First-principles data

- FeCo2 (P-6m2): r2SCAN meta-GGA net moment 2.00 μB/atom
- Mg₆S₄TeSe (P3), -3.6% biaxial strain parallel to (0001): PET-OMat-S (machine-learned potential) volume 24.3 Å³/atom